DFT results

Q: What does r²SCAN give for NiRu2Ir6 [C2/m]?
A: The plasma frequency is 5.21 eV, the vF,rms is 3.99 ×10⁵ m/s, the bulk resistivity × electron mean free path is 7.99 ×10⁻¹⁶ Ω m², the minimum plasma frequency is 4.87 eV, the ωp,max is 5.37 eV and the product of resistivity and electron mean free path along the most favourable axis is 7.38 ×10⁻¹⁶ Ω m².